We ran r2SCAN+rVV10 on Li₆MgTe₄ [Fd3̄m, #227] and found that its crystal density is 3.47 g cm⁻³, its energy relative to competing phases is 11 meV per atom and its atomization energy per atom is 3.10 eV atom⁻¹. We ran DFT (r2SCAN) on Cs₂Nb₅O₈ [P4/mmm, #123] and found that its crystal density is 6.13 g cm⁻³, its energy relative to competing phases is 105 meV per atom, its atomization energy per atom is 6.06 eV atom⁻¹ and its DOS(EF) is 0.21 per eV per atom. We ran DFT (r2SCAN) on NiV9O15 [P-1] and found that its crystal density is 5.08 g cm⁻³, its energy relative to competing phases is 28 meV per atom, its atomization energy per atom is 6.11 eV atom⁻¹ and its DOS(EF) is 0.37 per eV per atom. We ran DFT (r2SCAN) on In₃N₄Zr₆ [P6₃/mmc, #194] and found that its crystal density is 7.42 g cm⁻³, its energy relative to competing phases is 69 meV per atom, its atomization energy per atom is 5.96 eV atom⁻¹ and its DOS(EF) is 0.56 per eV per atom. When BaLaN₂O₃SiY [Fmmm, #69] is calculated with DFT (r2SCAN), the crystal density is 6.07 g cm⁻³, the energy relative to competing phases is 98 meV per atom and the atomization energy per atom is 6.26 eV atom⁻¹. When MnFe3GeTe2 [P63/mmc] is calculated with DFT (r2SCAN), the crystal density is 7.12 g cm⁻³, the energy relative to competing phases is 148 meV per atom, the atomization energy per atom is 3.76 eV atom⁻¹ and the DOS(EF) is 0.41 per eV per atom. We ran r2SCAN+rVV10 on Ba₅O₂Sb₂ [P4/mmm, #123] and found that its crystal density is 5.36 g cm⁻³, its energy relative to competing phases is 42 meV per atom and its atomization energy per atom is 4.49 eV atom⁻¹. When palmierite-type Ba₃Nb₂O₈ is calculated with DFT (r2SCAN), the crystal density is 5.32 g cm⁻³, the energy relative to competing phases is 24 meV per atom and the atomization energy per atom is 6.37 eV atom⁻¹. We ran HSEsol on BCuMg₃₀Se₃₂ [Cm, #8] and found that its crystal density is 3.42 g cm⁻³ and its energy relative to competing phases is 53 meV per atom. We ran rev-vdW-DF2 on Rb4SeS [P4/mmm] and found that its crystal density is 3.09 g cm⁻³ and its energy relative to competing phases is 3 meV per atom. When magnesium indium telluride [Pmn2₁, #31] is calculated with r2SCAN+rVV10, the crystal density is 5.16 g cm⁻³, the energy relative to competing phases is 7 meV per atom and the atomization energy per atom is 3.05 eV atom⁻¹. As measured, MgIn2Te4 (β-Cu2HgI4 type, I-42m) has a density of 5.39 g/cm³. When Pt5Hg3 [P4/mmm] is calculated with DFT (r2SCAN), the crystal density is 19.28 g cm⁻³, the energy relative to competing phases is 100 meV per atom, the atomization energy per atom is 3.70 eV atom⁻¹ and the DOS(EF) is 0.84 per eV per atom. We ran DFT (r2SCAN) on BrP₇Sr₂ [P2₁3, #198] and found that its crystal density is 3.24 g cm⁻³, its energy relative to competing phases is -15 meV per atom and its atomization energy per atom is 3.73 eV atom⁻¹. We ran DFT (r2SCAN) on tetragonal Heusler CoRh₂Sb and found that its crystal density is 10.88 g cm⁻³, its energy relative to competing phases is 123 meV per atom, its atomization energy per atom is 4.70 eV atom⁻¹ and its DOS(EF) is 0.61 per eV per atom. We ran DFT (r2SCAN) on S₈V₆Y [P2/m, #10] and found that its crystal density is 4.09 g cm⁻³ and its atomization energy per atom is 5.17 eV atom⁻¹. When Y3AgSiSe7 [R3] is calculated with r2SCAN+rVV10, the crystal density is 5.02 g cm⁻³, the energy relative to competing phases is 106 meV per atom and the atomization energy per atom is 4.74 eV atom⁻¹. When Nb₂O₇SiSr₂ [P2₁, #4] is calculated with DFT (r2SCAN), the crystal density is 5.12 g cm⁻³ and the atomization energy per atom is 6.44 eV atom⁻¹. When Lu₂MgO₆Si [P2₁/c, #14] is calculated with DFT (r2SCAN), the crystal density is 8.22 g cm⁻³, the energy relative to competing phases is 65 meV per atom and the atomization energy per atom is 6.63 eV atom⁻¹. We ran DFT (r2SCAN) on aluminum fluoride [P6/mmm, #191] and found that its crystal density is 2.95 g cm⁻³, its energy relative to competing phases is 14 meV per atom and its atomization energy per atom is 5.41 eV atom⁻¹. In the lab, AlF3 (R-3c) shows a density of 3.197 g/cm³ (293 K) and a cohesive energy of 2067.5 kJ/mol (298.15 K, enthalpy of atomisation at 298 K). When AgAl₂LiO₁₂Si₃Ti [P2₁, #4] is calculated with DFT (r2SCAN), the crystal density is 3.67 g cm⁻³, the energy relative to competing phases is 38 meV per atom and the atomization energy per atom is 6.09 eV atom⁻¹. We ran DFT (r2SCAN) on Hg4Hf5N4 [P63/mmc] and found that its crystal density is 14.42 g cm⁻³, its energy relative to competing phases is 54 meV per atom, its atomization energy per atom is 5.22 eV atom⁻¹ and its DOS(EF) is 0.28 per eV per atom. When K₂Na₄O₁₅Sr₁₂ [I4/mmm, #139] is calculated with r2SCAN+rVV10, the crystal density is 4.45 g cm⁻³, the energy relative to competing phases is 35 meV per atom and the atomization energy per atom is 4.74 eV atom⁻¹. We ran DFT (r2SCAN) on Ca₄O₁₂Pt₃Ti [R3̄, #148] and found that its crystal density is 6.50 g cm⁻³, its energy relative to competing phases is 85 meV per atom and its atomization energy per atom is 5.33 eV atom⁻¹. We ran r2SCAN+rVV10 on Al₂Na₂SSe₅Si₂Te₂ [P1̄, #2] and found that its crystal density is 3.56 g cm⁻³, its energy relative to competing phases is 39 meV per atom and its atomization energy per atom is 3.75 eV atom⁻¹. When Zr10Sn3Ge4 [P31m] (no spin) is calculated with DFT (r2SCAN), the crystal density is 7.28 g cm⁻³, the atomization energy per atom is 5.61 eV atom⁻¹ and the DOS(EF) is 0.487 per eV per atom. We ran DFT (r2SCAN) on N₃PaSr₂ [C2/m, #12] and found that its crystal density is 7.15 g cm⁻³, its energy relative to competing phases is -110 meV per atom and its atomization energy per atom is 5.53 eV atom⁻¹. We ran DFT (r2SCAN) on AgTaTeO6 [P312] and found that its crystal density is 6.88 g cm⁻³, its energy relative to competing phases is 36 meV per atom and its atomization energy per atom is 4.99 eV atom⁻¹. We ran DFT (r2SCAN) on Ba₃Cu₂O₆ [I4/mmm, #139] and found that its crystal density is 6.29 g cm⁻³, its energy relative to competing phases is 89 meV per atom, its atomization energy per atom is 4.70 eV atom⁻¹ and its DOS(EF) is 0.17 per eV per atom. When rock-salt SnTe [Fm-3m] is calculated with r2SCAN+rVV10, the crystal density is 6.46 g cm⁻³, the energy relative to competing phases is -39 meV per atom and the atomization energy per atom is 3.27 eV atom⁻¹. When it is measured, the density is 6.5 g/cm³ (cubic, 298 K) and the cohesive energy is 2.94 eV per atom (heats of formation). When N₉Sc₆Ti₆Zn₈ [P3̄, #147] is calculated with DFT (r2SCAN), the crystal density is 5.52 g cm⁻³, the energy relative to competing phases is 81 meV per atom, the atomization energy per atom is 5.03 eV atom⁻¹ and the DOS(EF) is 0.36 per eV per atom. We ran DFT (r2SCAN) on N₂₄Re₁₀Ta₅Ti [C2/m, #12] and found that its crystal density is 11.90 g cm⁻³, its energy relative to competing phases is 28 meV per atom, its atomization energy per atom is 6.42 eV atom⁻¹ and its DOS(EF) is 0.24 per eV per atom. We ran DFT (r2SCAN) on BaBiKO₆W [R3, #146] and found that its crystal density is 7.22 g cm⁻³, its energy relative to competing phases is 52 meV per atom and its atomization energy per atom is 5.30 eV atom⁻¹.